Simulation summary

hybrid DFT (HSE06) gives a (001) film of MgZr (about 10 Å thick ({100} on the underlying cubic axes), with Zn for the outermost Mg) a work function Φ of 3.72 eV.